Task: estimate the PBEsol result for V₂FeSi₂ (space group P4/mbm).
Answer: total magnetic moment per atom 0.26 μB/atom

Task: estimate the r²SCAN result for CdPb₃SSe₃ (space group Imm2).
Answer: CBM effective mass 0.42 mₑ